Calculated properties

- reaction Ir(C2H4)2(Cp)* → Ir(C2H4)2* + (Cp)* on Ir(211): optB88-vdW//rev-vdW-DF2 (remark: the same calculation in rev-vdW-DF2 missed its lab check; an adsorbate's ring lies on the surface, and has nearly left its metal; the saddle has no imaginary mode on a rigid slab; it probably has a faster way to split) activation barrier from the adsorbed reactant 0.03 eV
- the reaction Ru(dmbd)(CO)3* → Ru(dmbd)(CO)2* + CO* on Ru(10-15) precovered with 1.2 dmbd per nm², 1.69 nm² cell, dmbd: 2,3-dimethylbutadiene: rev-vdW-DF2 (remark: this method missed its lab check on clean surfaces' barriers; an adsorbed state may be short-lived; only an estimate, as no saddle converged) activation barrier from the adsorbed reactant 0.26 eV
- the reaction CH3CH2I* → CH2CH2I* + H* on Mo(110) precovered with 1.1 PhMe per nm², 1.75 nm² cell: optB88-vdW//rev-vdW-DF2 (remark: the same calculation in rev-vdW-DF2 missed its lab check on clean surfaces' barriers; the path may rise further; only an estimate, as no saddle converged; further bonds break past the saddle; the top lies below the separated reactants or products) activation barrier from the adsorbed reactant 0.16 eV
- dissociation of adsorbed Rh(CH2CHCH2)(CO)2 into adsorbed Rh(CH2CHCH)(CO)2 and H on CH2CHCH2-precovered Rh(111) (2.0 CH2CHCH2 per nm²), periodic surface cell of 1.01 square nanometres: rev-vdW-DF2 (remark: this method missed its lab check on clean surfaces' barriers) activation barrier from the adsorbed reactant 0.78 eV, energy of the transition state relative to the gas-phase reactant -2.42 eV, energy of the transition state less that on the clean surface, both relative to the gas 0.16 eV